Simulation summary

Formula  Symmetry  Case  Method  3D H vacancy migration barrier [eV]
rocksalt RbH  -  -  r2SCAN+rVV10 (on a learned potential's structures, which DFT didn't relax again where its forces were small, with any size correction from that potential's own relaxations)  0.38
BaRb2H4  I-42d, no. 122  ion: H, by: vacancy, directions: 3  r2SCAN+rVV10 (on a learned potential's structures, which DFT didn't relax again where its forces were small, with any size correction from that potential's own relaxations)  0.21
RaRb2H4  I-42d, no. 122  ion: H, by: vacancy, directions: 3  r2SCAN+rVV10 (on a learned potential's structures, which DFT didn't relax again where its forces were small, with any size correction from that potential's own relaxations)  0.18